InGaNAs [R3m], (11-20) surface, 9.3 Å film | r²SCAN | average nearest-neighbor distance ⟨dNN⟩: 2.128 Å | film thickness (nucleus to nucleus): 8.974 Å | closest atom–atom distance: 1.855 Å
UCuGa [P63/mmc], (11-20) surface, 9.1 Å film | PBEsol | average nearest-neighbor distance ⟨dNN⟩: 2.661 Å | film thickness (nucleus to nucleus): 7.038 Å | closest atom–atom distance: 2.595 Å
TiWSi₄ [C2/m, no. 12], (001) facet, 14.1 Å thick layer | r²SCAN | average nearest-neighbor distance ⟨dNN⟩: 2.470 Å | film thickness (nucleus to nucleus): 12.88 Å | closest atom–atom distance: 2.342 Å
La6AlSb2, (10-10) film, about 7 Å thick (on the ordered crystal's own axes), with Lu for the outermost La | PBEsol | average nearest-neighbor distance ⟨dNN⟩: 3.071 Å | vertical height h between the lowest and highest atoms: 4.942 Å | nearest-neighbour separation between a substitutional atom and the host film: 3.019 Å
CoNi5 [Cmmm], (010) surface, 10.4 Å film | r²SCAN | average nearest-neighbor distance ⟨dNN⟩: 2.416 Å | film thickness (nucleus to nucleus): 8.566 Å | closest atom–atom distance: 2.391 Å
BaAlGeF [P4/nmm, no. 129], (101) facet, 11.6 Å thick layer | r²SCAN | average nearest-neighbor distance ⟨dNN⟩: 2.548 Å | film thickness (nucleus to nucleus): 10.75 Å | closest atom–atom distance: 2.474 Å
LaPtGa₂, (001) surface slab, thickness ≈ 9 Å, indices referred to the ordered cell, In substituted for the outermost Ga | PBEsol | average nearest-neighbor distance ⟨dNN⟩: 2.681 Å | vertical height h between the lowest and highest atoms: 7.535 Å | nearest-neighbour separation between a substitutional atom and the host film: 2.641 Å
AuAg [Imma, no. 74], (001) facet, 16.2 Å thick layer | r²SCAN | average nearest-neighbor distance ⟨dNN⟩: 2.878 Å | film thickness (nucleus to nucleus): 14.35 Å | closest atom–atom distance: 2.842 Å